Computed values

- Cs₂O in Pnnm: r²SCAN crystallographic density Dx 4.75 g/cm^3, atomisation energy per atom 2.46 eV per atom; vs experiment: Cs2O (R-3m): cohesive energy = 2.5 eV per atom; Cs2O (hexagonal, R-3m): density = 4.65 g/cm³ (298 K)
- Pb₃SiO₅ in P1̄: GGA-PBE crystallographic density Dx 6.97 g/cm^3, atomisation energy per atom 4.85 eV per atom
- Li2CuAsO4 in Pc: r²SCAN theoretical VBM–CBM gap 0.80 eV
- TiP₂Se₃S₃ in P1̄: r²SCAN atomic volume 25.3 Å3/atom